[DFT (r2SCAN)] CoMgRhSi (F-43m), (1 1 0) slab, slab thickness = 6.2 Å: mean distance to the nearest neighbour = 2.451 Å, distance between the film's outermost nuclei = 5.094 Å, shortest distance between two atoms = 2.356 Å
[MACE-MPA-0 (machine-learned potential)] AlCuNi2 (I4/mmm): lowest optical phonon at the zone centre (negative if imaginary) = 170.3 cm⁻¹
[DFT-PBEsol] Ni2Ge3O8 (C2/m): lowest optical phonon at the zone centre (negative if imaginary) = 153.9 cm⁻¹
[MGGAC] HfNiAl (P-62m), Ag substituting for Ni (6-fold site), 1 in 9: density of states within about 0.4 eV of the Fermi level = 0.396 states/eV per atom